Calculated properties

PtNiCu6 (C2/m, No. 12), neutral Pt on the Cu site (PtCu) (next to 8 Cu, 1 Ni and 3 Pt), 32-atom simulation cell by DFT-PBEsol => density of states within about 0.4 eV of the Fermi level 0.574 states/eV per atom
Mg6GaSn (P4/mmm), neutral Mg vacancy (next to 4 Ga and 8 Mg), 32-atom cell by vdW-DF3-opt1 => density of states within about 0.4 eV of the Fermi level 0.390 states/eV per atom
MgTi2Pd9 (P4/mmm) by rMS-RPBEl => density of states within about 0.4 eV of the Fermi level 0.620 states/eV per atom
Cu3SbS4 (Pmn21, No. 31), Se incorporated on the S sublattice (SeS) (site 2 of 3), site fraction 1/16 by SOGGA11 => density of states within about 0.4 eV of the Fermi level 0.282 states/eV per atom
corundum-type Ti2O3 (R-3c, No. 167) by DFT (LDA) => density of states within about 0.4 eV of the Fermi level 0.582 states/eV per atom
PtPdSi (P4/nmm), neutral Pd vacancy, 24-atom cell by MGGAC => density of states within about 0.4 eV of the Fermi level 0.212 states/eV per atom
Co2B (I4/mcm, No. 140), Hf incorporated on the Co sublattice (HfCo), site fraction 1/16 by DFT-PBEsol => density of states within about 0.4 eV of the Fermi level 0.971 states/eV per atom, spin polarisation near the Fermi level -40.50 %, net spin moment of the cell 11.26 μB, largest spin moment on one atom 1.346 μB
Ir2Cu3Al5 (C2/m, No. 12) by v2-sregTM => density of states within about 0.4 eV of the Fermi level 0.308 states/eV per atom